Simulation summary

Compound, Symmetry, Method, Remark, Mixing energy relative to LiAg3 and LiIn3 in the Pm-3m structure [meV atom⁻¹]
Ag1 In2 Li1, P4/mmm, optB88-vdW, doubtful: it includes the strain energy of another functional's geometry, 8.317